At the DFT (r2SCAN) level, BaAu<sub>2</sub>In (P6<sub>3</sub>/mmc) shows a product of resistivity and electron mean free path along the least favourable axis of 41.8 ×10⁻¹⁶ Ω m².
According to r²SCAN+rVV10, RuI<sub>2</sub>Br (Amm2) has a product of resistivity and electron mean free path along the least favourable axis of 873 ×10⁻¹⁶ Ω m².
According to DFT (r2SCAN), Sc3Mg2Ni3 (P63/mcm) has a product of resistivity and electron mean free path along the least favourable axis of 18.3 ×10⁻¹⁶ Ω m².
According to r²SCAN+rVV10, CaCuVTe<sub>3</sub> (P2<sub>1</sub>/m) has a product of resistivity and electron mean free path along the least favourable axis of 98.6 ×10⁻¹⁶ Ω m² and a spin polarization of the current of 56 %.
At the DFT (r2SCAN) level, BaNi6Ga4 (P-6m2) shows a product of resistivity and electron mean free path along the least favourable axis of 18.4 ×10⁻¹⁶ Ω m².
At the r²SCAN+rVV10 level, AgIrTe<sub>4</sub> (P2/m) shows a product of resistivity and electron mean free path along the least favourable axis of 98.1 ×10⁻¹⁶ Ω m².
At the DFT (r2SCAN) level, ScMg<sub>3</sub>Pd<sub>6</sub> (P2<sub>1</sub>/m) shows a product of resistivity and electron mean free path along the least favourable axis of 27.6 ×10⁻¹⁶ Ω m².
According to DFT (r2SCAN), Mg4Cu (I4/m) has a product of resistivity and electron mean free path along the least favourable axis of 13.8 ×10⁻¹⁶ Ω m².
At the DFT (r2SCAN) level, FeNi<sub>4</sub>Pt (C2/m) shows a product of resistivity and electron mean free path along the least favourable axis of 10.7 ×10⁻¹⁶ Ω m² and a spin polarization of the current of 62 %.
According to DFT (r2SCAN), Ti5Ga2Te2 (Cmce) has a product of resistivity and electron mean free path along the least favourable axis of 82.9 ×10⁻¹⁶ Ω m².
According to DFT (r2SCAN), Ag<sub>6</sub>Ga<sub>3</sub>Al<sub>2</sub> (R-3m) has a product of resistivity and electron mean free path along the least favourable axis of 15.1 ×10⁻¹⁶ Ω m².
According to DFT (r2SCAN), Mg5Zn2In (I4/mcm) has a product of resistivity and electron mean free path along the least favourable axis of 13.7 ×10⁻¹⁶ Ω m².